Simulation summary

When orthorhombic Cu2SnTe2Se (Imm2) is calculated with r²SCAN, the OOH adsorption energy (r2SCAN) is 3.84 eV and the ΔE(O*) − ΔE(OOH*) computed with r2SCAN is -2.28 eV.
When hexagonal CaPd3Au2 (P6/mmm) is calculated with r²SCAN, the OOH adsorption energy (r2SCAN) is 2.36 eV and the OH adsorption energy minus OOH adsorption energy with the r2SCAN meta-GGA functional is -3.39 eV.